Calculated properties

compound  case  functional  remark  net Ru GPC at 100 °C [atoms/nm²]  net Ru GPC at 200 °C [atoms/nm²]  net Ru GPC at 300 °C [atoms/nm²]  net Ru GPC at 400 °C [atoms/nm²]
Ru growth on Ru(10-15) by thermal ALD with sequential pulses of Ru(η6-ethylbenzene)(η4-1,3-cyclohexadiene) and H2  doses: 10 Pa for 2 s then 100 Pa for 10 s, with 5 s purges, PhEt: ethylbenzene, chd: 1,3-cyclohexadiene  a mean-field microkinetic model on r2SCAN+rVV10//rev-vdW-DF2 (worse than guessing on published processes)  this model missed its lab check; every site acts as a step edge in the model; the precursor already loosens a ligand as it lands; the model has no sink for the precursor's carbon, so any that stays limits growth; unlimited, CVD-like growth from an endless supply of gas, with solid C favoured  0.20  0.70  46  950